{"compound": "Fe-Sn compound Fe7Sn", "space_group": "I4/mmm", "method": "PBEsol+SOC", "mean density of states in a window of roughly ±0.2 eV centred on EF [states/eV per atom]": 0.779, "maximum local spin moment [μ_B]": 2.497, "maximum absolute local orbital moment [μ_B]": 0.068}
{"compound": "NbZr2Se3Te2S", "space_group": "Cm", "method": "rev-vdW-DF2", "mean density of states in a window of roughly ±0.2 eV centred on EF [states/eV per atom]": 0.465}
{"compound": "strontium rhodium cadmium nitride (Sr2RhCdN)", "space_group": "P4/mmm", "system": "uniaxial strain ∥ [001]: +2%", "method": "DFT-LDA", "mean density of states in a window of roughly ±0.2 eV centred on EF [states/eV per atom]": 0.404, "strain energy per atom [meV atom⁻¹]": 6.638, "uniaxial stress σ (positive in tension) [GPa]": 4.826}
{"compound": "calcium nickel oxide (Ca2Ni2O5)", "space_group": "P4/mmm", "system": "+1.2% (110) biaxial strain", "method": "DFT (PBEsol)", "mean density of states in a window of roughly ±0.2 eV centred on EF [states/eV per atom]": 0.614, "strain energy per atom [meV atom⁻¹]": 2.606, "mean in-plane stress σ∥ (positive = tensile) [GPa]": 3.216}
{"compound": "Y-Li-In compound Y2Li2In", "space_group": "P4/mbm", "method": "HSE06 hybrid DFT", "remark": "doubtful", "mean density of states in a window of roughly ±0.2 eV centred on EF [states/eV per atom]": 0.749}
{"compound": "PtAg3", "space_group": "I4/mmm", "method": "r2SCAN meta-GGA", "mean density of states in a window of roughly ±0.2 eV centred on EF [states/eV per atom]": 0.263, "average electron speed at the Fermi level [10⁵ m/s]": 10.21, "VRH shear modulus G [GPa]": 38.61, "Young's modulus (Voigt–Reuss–Hill average) [GPa]": 105.8, "stiffness matrix element C11 [GPa]": 167.7, "stiffness matrix element C12 [GPa]": 114.1}
{"compound": "ordered Ba0.5Sr0.5NiSn", "space_group": "Cm", "system": "(001) biaxial strain, ε∥ = +1.5%, ε⊥ = 0", "method": "r2SCAN meta-GGA", "mean density of states in a window of roughly ±0.2 eV centred on EF [states/eV per atom]": 0.591, "strain energy per atom [meV atom⁻¹]": 3.654, "mean in-plane stress σ∥ (positive = tensile) [GPa]": 1.490}
{"compound": "lithium gold antimonide (Li2AuSb)", "space_group": "F-43m", "system": "uniaxial strain ∥ [110]: +1.5%, transverse dimensions constant", "method": "DFT-LDA", "mean density of states in a window of roughly ±0.2 eV centred on EF [states/eV per atom]": 0.090, "strain energy per atom [meV atom⁻¹]": 1.405, "uniaxial stress σ (positive in tension) [GPa]": 1.774}
{"compound": "MoRh", "space_group": "Cmmm", "method": "LAK", "mean density of states in a window of roughly ±0.2 eV centred on EF [states/eV per atom]": 0.833, "average electron speed at the Fermi level [10⁵ m/s]": 3.766}
{"compound": "ordered Al0.5Ga0.5", "space_group": "R-3m", "system": "-0.5% (0001) biaxial strain", "method": "LAK", "mean density of states in a window of roughly ±0.2 eV centred on EF [states/eV per atom]": 0.362, "average electron speed at the Fermi level [10⁵ m/s]": 15.21}
{"compound": "Fe-Co-Pt-Ni compound Fe2Co3Pt2Ni", "space_group": "I-4m2", "method": "DFT (PBEsol)", "mean density of states in a window of roughly ±0.2 eV centred on EF [states/eV per atom]": 0.978, "spin polarization near the Fermi level [%]": -50.30, "maximum local spin moment [μ_B]": 2.830}
{"compound": "ZrHg2Sb", "space_group": "I-4m2", "system": "-2.4% biaxial strain in the (001) plane, other dimensions held", "method": "r2SCAN+SOC", "mean density of states in a window of roughly ±0.2 eV centred on EF [states/eV per atom]": 0.444, "average electron speed at the Fermi level [10⁵ m/s]": 4.842}
{"compound": "Cu3SiTe4", "space_group": "I-42m", "method": "HSE06 hybrid DFT", "mean density of states in a window of roughly ±0.2 eV centred on EF [states/eV per atom]": 0.400}
{"compound": "simple cubic elemental antimony", "method": "DFT (PBEsol)", "mean density of states in a window of roughly ±0.2 eV centred on EF [states/eV per atom]": 0.499, "average electron speed at the Fermi level [10⁵ m/s]": 15.82}
{"compound": "vanadium platinum boride (V3PtB4)", "space_group": "Pmmm", "system": "-3% (001) biaxial strain", "method": "DFT (PBEsol)", "mean density of states in a window of roughly ±0.2 eV centred on EF [states/eV per atom]": 0.772, "strain energy per atom [meV atom⁻¹]": 19.51, "mean in-plane stress σ∥ (positive = tensile) [GPa]": -10.57}
{"compound": "Pt-Co-Ni compound Pt2Co5Ni3", "space_group": "P3m1", "system": "under 10 GPa pressure", "method": "BEEF-vdW", "mean density of states in a window of roughly ±0.2 eV centred on EF [states/eV per atom]": 1.089, "spin polarization near the Fermi level [%]": -71.28, "maximum local spin moment [μ_B]": 1.859}